First-principles data

Task: estimate the r2SCAN+SOC result for Sb_{Se} in PtSe (P42/mmc) (1 out of 16) (remark: doubtful: it includes the strain energy of another functional's geometry).
Answer: substitutional energy 1.18 eV